Simulation summary

Formula  Space group  Method  Result
Au4Ag2S3  P-3m1  r2SCAN+rVV10  theoretical density 8.24 g/cm^3; energy relative to competing phases 73 meV per atom; cohesive energy 3.45 eV per atom
Mn2CuF6  P21/c  r2SCAN+U  V/N 11.5 Å^3/atom
FeMnRbF6  F-43m  r2SCAN+U  theoretical density 3.83 g/cm^3; energy relative to competing phases -1 meV per atom
Ga2CuRh3  P-3m1  GGA-PBE  E_f -0.51 eV per atom
Nb2CuLiS4  Pmma  r2SCAN+rVV10  theoretical density 5.19 g/cm^3; energy relative to competing phases 46 meV per atom; cohesive energy 5.16 eV per atom
Rh7Mn5Te2  R-3m  GGA-PBE  largest site-resolved magnetic moment 3.84 μ_B; magnetization 0.00 T; Fermi-level spin polarization magnitude 0.0 %; E(lowest non-FM order) − E(FM) -61 meV per magnetic atom
SbAs3Se6  P21  r²SCAN  V/N 29.8 Å^3/atom
MnBeGeTe4  I-4  r2SCAN+rVV10  E_f -0.27 eV per atom
NiO3H3  R3  r2SCAN+U+rVV10  theoretical density 3.80 g/cm^3; energy relative to competing phases 36 meV per atom
ordered Rb0.75K1.25O  Cm  r²SCAN  E_f -1.12 eV per atom
Al2MnMg2N5  C2  HSE  computed lowest direct bandgap 2.56 eV
W2Tb3B10  P6/mmm  GGA-PBE  bulk elastic modulus 219 GPa